Q: What does PBEsol give for HfMo2Sn in P21/m, No. 11?
A: The density is 11.13 g/cm3, the mean nearest-neighbour distance is 2.743 Å, the lattice parameter a is 4.516 Å, the lattice parameter b is 3.336 Å, the unit-cell parameter c is 9.943 Å and the lattice parameter β (conventional cell) is 103.0 deg.

Task: estimate the PBEsol result for LiPt3 in Pm-3m, No. 221.
Answer: density 17.55 g/cm3, mean nearest-neighbour distance 2.706 Å, lattice parameter a 3.827 Å and average nearest-neighbor distance at the 12-coordinate Li site 2.706 Å

Q: What does r2SCAN give for Ag2Sn in Cmcm, No. 63?
A: The density is 9.328 g/cm3, the mean nearest-neighbour distance is 2.906 Å, the lattice parameter a is 8.862 Å, the lattice parameter b is 5.072 Å, the unit-cell parameter c is 5.298 Å and the average nearest-neighbor distance at the 12-coordinate Sn site is 3.053 Å.

Task: estimate the HSE06 result for PbSnO3 in I4/mcm, No. 140.
Answer: density 9.239 g/cm3, mean nearest-neighbour distance 2.171 Å, lattice parameter a 5.707 Å, unit-cell parameter c 8.255 Å and average nearest-neighbor distance at the 8-coordinate Pb site 2.742 Å
In experiments on PbSnO3 (phase not stated), the density is 8.1 g/cm³.